Computed values

We ran vdW-DF2 on monoclinic Sr2SbAs5 (Cm) and found that its ΔE_mix vs. C2/m SrSb3 and C2/m SrAs3 is 1.646 meV per atom.